We ran DD-PBE0 on HSE06 geometries on C on O's site next to C on O's site in α-Al2O3 in R-3c (charge -1, spin 1/2, about C1 symmetry, nucleus: Al with 5 O at 1.81 to 2.12 Å and 1 C at 1.99 Å, 1.99 Å from the atom with the most spin) and found that its ²⁷Al nuclear quadrupole coupling constant (NQCC) is -12.6 MHz and its Voronoi spin population of the atom is 0.012 electrons.
We ran PBEsol on HSE06 geometries on platinum incorporated on the aluminum sublattice in 2H-AlN (charge -1, spin 1, about Cs symmetry, nucleus: Al with 4 N at 1.85 to 1.90 Å, 3.1 Å from the atom with the most spin, mean of 2 alike) and found that its ²⁷Al nuclear quadrupole coupling constant (NQCC) is -4.55 MHz and its Voronoi spin population of the atom is 0.015 electrons.